We ran RPBE//rev-vdW-DF2 on cyclo[C(CHCH)CHCHCHCHCH]* + O* → cyclo[C(CHC)CHCHCHCHCH]* + OH* on Ru(10-11) (remark: not checked against measurements) and found that its ΔE_rxn (species adsorbed separately) is 0.26 eV. We ran r2SCAN+rVV10//rev-vdW-DF2 on the reaction Ti(C6H6)* → Ti* + C6H6* on Si-terminated TiSi(210) (axes b < c < a) (remark: this method puts whole depositions too far uphill) and found that its ΔE_rxn (species adsorbed separately) is 1.70 eV. We ran r2SCAN+rVV10//rev-vdW-DF2 on the reaction CH3N(C)CCHN(CH2)CH2* → CH2N(CH2)CHC* + CH3NC* on Ni-terminated δ-Ni2Si(100) (axes b < a < c) (remark: not checked against measurements) and found that its ΔE_rxn (species adsorbed separately) is -0.30 eV. We ran optB88-vdW//rev-vdW-DF2 on the reaction SiF2I* → SiFI* + F* on Co/Si-terminated CoSi(100) (remark: not checked against measurements) and found that its ΔE_rxn (species adsorbed separately) is 0.60 eV. When the β-Mo2N(001) surface reaction NH3(ad) + I(ad) → NH2(ad) + HI(ad) (Mo/N termination) is calculated with rev-vdW-DF2 (remark: not checked against measurements; the program warned about an electronic state), the ΔE_rxn (species adsorbed separately) is 2.10 eV. When the reaction [C2H6N]* + HfCl4 → Cl* + [C2H6N]HfCl3* at a full inhibitor layer of (dimethylamino)trimethylsilane (bound by SiMe3(NMe2) → SiC3H9* + C2H6N*; 0.8 per nm²) on bare amorphous HfO2 surface (1.19 nm² cell) is calculated with ωB97M-V//r2SCAN+rVV10 (remark: not checked against measurements; in the adsorbed product the ligand only bridges to the surface; one patch of a glass that a learned potential made; other bonds change too), the ΔE_rxn (separated reactants → adsorbed products) is -4.05 eV. We ran r2SCAN+rVV10 on the reaction Hf(NMe2)4 → Hf(NMe2)3* + NMe2* (Hf(NMe2)4 = tetrakis(dimethylamido)hafnium) at a full inhibitor layer of (dimethylamino)trimethylsilane (bound by SiMe3(NMe2) → SiC5H14N* + ½ H2; 2.0 per nm²) on bare tungsten(110) (1.48 nm² cell) (remark: not checked against measurements; other bonds change too; the inhibitors move aside, over an unknown barrier) and found that its ΔE_rxn (separated reactants → adsorbed products) is 0.79 eV. We ran r2SCAN on r2SCAN+rVV10 geometries on the reaction Si-CH3 + H2 → Si-H + CH4 of one molecule with one Si-CH3 bond in hydrogenated amorphous SiC with 42 atomic percent hydrogen (simulated as Si40C44H60) (at one 1.88 Å bond picked for a low transition state and for a low product, with the attacked Si bonded to 2 C and 2 Si, and the leaving C to 3 H and 1 Si at angles of 108°, 109° and 114° to the bond) (remark: the same calculation in r2SCAN+rVV10 missed its lab check on reaction energies; the glass is a bond-switching model) and found that its ΔEr (free gas + empty glass → reacted glass + free gaseous byproduct, < 0 if favorable) is -0.69 eV.